rigid-ion Morse (force field) gives SnSi2O6 (C2) (+1.5% uniaxial strain along [100]) a lowest Γ-point phonon frequency excluding acoustic modes (imaginary reported as negative) of 91.02 cm^-1.
WC gives cubic Ca2 O6 Pb1 Ti1 (Fm-3m) a lowest Γ-point phonon frequency excluding acoustic modes (imaginary reported as negative) of -245.6 cm^-1.
PBEsol gives Si2N2O (Cmc21) (-3% biaxial strain in the (001) plane) a lowest Γ-point phonon frequency excluding acoustic modes (imaginary reported as negative) of 200.9 cm^-1, a direction-averaged optical dielectric constant of 3.461 and a long-wavelength index of refraction (isotropic average) of 1.860. Experiment gives unstrained Si2N2O (sinoite, Cmc21) a refractive index of 1.855 (at 589 nm, middle principal value).
WC gives a sheet of C a lowest Γ-point phonon frequency excluding acoustic modes (imaginary reported as negative) of 877.4 cm^-1.
PBE predicts that orthorhombic ordered GaP₀.₇₅As₀.₂₅ (Amm2) (at 3 GPa) has a lowest Γ-point phonon frequency excluding acoustic modes (imaginary reported as negative) of 64.62 cm^-1, a direction-averaged optical dielectric constant of 10.97 and a long-wavelength index of refraction (isotropic average) of 3.312.
PBEsol predicts that orthorhombic ordered Ta₀.₅Nb₀.₅P (Pmm2) has a lowest Γ-point phonon frequency excluding acoustic modes (imaginary reported as negative) of 123.4 cm^-1.
PBEsol predicts that t-ZrO₂ (ε_[110] = +2%, uniaxial) has a lowest Γ-point phonon frequency excluding acoustic modes (imaginary reported as negative) of 93.12 cm^-1, a direction-averaged optical dielectric constant of 5.608 and a long-wavelength index of refraction (isotropic average) of 2.368. Measurements on ZrO2 (tetragonal, P42/nmc) find a refractive index of 2.05 (film, visible region, approximate). Measurements on unstrained ZrO2 (tetragonal, P42/nmc) find an electronic permittivity of 4.9 (orientation average).
Stillinger-Weber (force field) gives HgZnSeTe (R3m) (-2% uniaxial strain along [0001]) a lowest Γ-point phonon frequency excluding acoustic modes (imaginary reported as negative) of 56.58 cm^-1.
LDA gives tetragonal ordered Sc₀.₅Ga₀.₅N (P4/mmm) a lowest Γ-point phonon frequency excluding acoustic modes (imaginary reported as negative) of 115.6 cm^-1.
PET-OMat-S (machine-learned potential) gives cubic Co1 Cu1 Pt1 (F-43m) a lowest Γ-point phonon frequency excluding acoustic modes (imaginary reported as negative) of 133.8 cm^-1.
MACE-MPA-0 (machine-learned potential) gives tetragonal Mg2 O6 Sn1 Zr1 (P4/mmm) a lowest Γ-point phonon frequency excluding acoustic modes (imaginary reported as negative) of -215.6 cm^-1.
PBEsol predicts that stannite-type Cu₂ZnSnSe₄ (at 4 GPa) has a lowest Γ-point phonon frequency excluding acoustic modes (imaginary reported as negative) of 47.86 cm^-1.
Stillinger-Weber (force field) gives an isolated sheet of S1 Se1 W1 (+3% in-plane uniaxial strain perpendicular to the shortest lattice vector) a lowest Γ-point phonon frequency excluding acoustic modes (imaginary reported as negative) of 124.6 cm^-1.
PET-OMAD-S (machine-learned potential) gives rhombohedral ordered In₀.₈Al₀.₂Sb (R3m) a lowest Γ-point phonon frequency excluding acoustic modes (imaginary reported as negative) of 26.80 cm^-1.
PBE+D3(BJ) predicts that In2SeS (R3m) (-0.75% biaxial strain in the (0001) plane) has a lowest Γ-point phonon frequency excluding acoustic modes (imaginary reported as negative) of 42.25 cm^-1.
PET-OMat-S (machine-learned potential) gives monoclinic Co1 Ge1 Pt1 Si1 (P2₁) a lowest Γ-point phonon frequency excluding acoustic modes (imaginary reported as negative) of 79.55 cm^-1.
SevenNet-0+D3(BJ) (machine-learned potential) gives tetragonal F4 Hg1 K2 (I4/mmm) a lowest Γ-point phonon frequency excluding acoustic modes (imaginary reported as negative) of -63.00 cm^-1.
SevenNet-l3i5 (machine-learned potential) predicts that tetragonal Hf1 O6 Pb2 Sn1 (P4mm) has a lowest Γ-point phonon frequency excluding acoustic modes (imaginary reported as negative) of -72.61 cm^-1.
PBEsol predicts that cubic ordered Cs₀.₅Li₀.₅TaO₃ (Fm-3m) has a lowest Γ-point phonon frequency excluding acoustic modes (imaginary reported as negative) of -210.4 cm^-1.
LDA predicts that tetragonal O2 Pb1 Sn1 (P4mm) (+1.2% biaxial strain parallel to (001)) has a lowest Γ-point phonon frequency excluding acoustic modes (imaginary reported as negative) of 100.9 cm^-1.
SevenNet-0 (machine-learned potential) predicts that orthorhombic Li1 O4 P1 Zn1 (Pnma) has a lowest Γ-point phonon frequency excluding acoustic modes (imaginary reported as negative) of 43.11 cm^-1.
LDA gives cubic As1 Cu1 Li2 (Fm-3m) (keeping the Li₂NaAs lattice) a lowest Γ-point phonon frequency excluding acoustic modes (imaginary reported as negative) of -62.44 cm^-1.
PBEsol predicts that monoclinic Ni1 Ru1 Si2 (P2₁) (ε_[001] = -2%, uniaxial) has a lowest Γ-point phonon frequency excluding acoustic modes (imaginary reported as negative) of 141.2 cm^-1.
PBEsol gives tetragonal K1 La1 O6 Ti2 (P4/mmm) (biaxially strained by +2.4% in the (001) plane, cell otherwise fixed) a lowest Γ-point phonon frequency excluding acoustic modes (imaginary reported as negative) of -187.8 cm^-1, a direction-averaged optical dielectric constant of 6.562 and a long-wavelength index of refraction (isotropic average) of 2.562.